A boron dopant on an indium site (B_In) in zinc indium gallium oxide ZnInGaO4 (space group R3m) (charge state +3, 1 unpaired e⁻, B relaxed off-site, ordered model) was studied in HSE06 (partly with r²SCAN force constants) + T-matrix (remark: not checked against measurements; the defect's scattering is probably a little low; a charged defect's resonance can depend on the cell's size; leaves out scattering by the defect's spin or reorientation; the real, disordered material conducts heat much less well), where its frequency of the lowest phonon-scattering resonance, sharp or broad, determined from scattering phase shifts equals 2.2 THz.